The (11-20) surface of trigonal NbTiN2 [P3m1] (film thickness 6.4 Å) was studied in PET-MAD-S 1.6 (machine-learned potential), where its surface energy γ equals 1.7 J m⁻².
The (11-20) surface of rhombohedral ZrSiC2 [R3m] (film thickness 8.2 Å) was studied in PBE+rVV10L, where its VBM depth below vacuum equals 3.8 eV.
The (110) surface of HfSnS4 [Imma] (7.8 Å film) was studied in MACE-MPA-0 (machine-learned potential), where its surface energy γ equals 0.4 J m⁻².
Within PET-OMat-S (machine-learned potential), hexagonal ZrWSi [P-62m] is found to have a formation energy per atom of -0.6 eV per atom.